DFT results

r2SCAN shifted to the HSE06 gap + SOC gives Cs2CdI2Cl2 (I4/mmm) a direct absorption onset at α = 1 μm⁻¹ of 3.36 eV, a calculated offset of the absorption onset above the band gap of 0.25 eV, a direct absorption onset at α = 10 μm⁻¹ of 4.45 eV, an absorption coefficient at 589 nm from direct transitions of 0.00 per μm and an ideal PCE at 0.5 μm absorber thickness (direct transitions only) of 2.0 %.